At the DFT-r2SCAN level, a Sc₃Pt₃CuGe₂(10-10) slab in P-62m, No. 189 (thickness t = 5.7 Å) shows a nearest-neighbor distance averaged over all atoms of 2.534 angstrom, a geometric slab thickness excluding atomic radii of 4.260 angstrom and a min. internuclear distance of 2.483 angstrom.
According to DFT-PBEsol, neutral Nb_Mo (next to 6 As) in NbMo₃As₆ in Cm, No. 8 (cell size N_atoms = 30) has a density of states N(E) averaged over approximately E_F ± 0.4 eV of 0.437 states/eV per atom.